Calculated properties

formula & system & functional & remark & minimum segregation energy over all sites, referenced to an interstitial site in bulk NiAl (negative = attractive) [eV] \\
\hline
interstitial C at the Σ3 (111)[1-10] symmetric tilt grain boundary in CsCl-type NiAl & one solute atom per 0.57 nm² & r²SCAN & not checked against measurements & -1.32 \\